| formula | symmetry | method | me* [m0] |
|---|---|---|---|
| RbK5As2 | P3m1 | r2SCAN+rVV10 | 0.17 |
| monoclinic Be6 N4 O1 Sr1 | No. 15 | DFT (r2SCAN) | 0.65 |